DFT results

Crystal; Symmetry; Theory; Square root of the a-axis mean-square displacement of In at 298 K [Å]; rms displacement u_rms of In along [010] at T = 298 K [Å]; In c-axis RMS displacement at 298 K [Å]; Square root of the a-axis mean-square displacement of O at 298 K [Å]; rms displacement u_rms of O along [010] at T = 298 K [Å]; O c-axis RMS displacement at 298 K [Å]
Sr₂PtInO₆; P2₁/c, No. 14; r²SCAN; 0.064; 0.064; 0.064; 0.090; 0.096; 0.092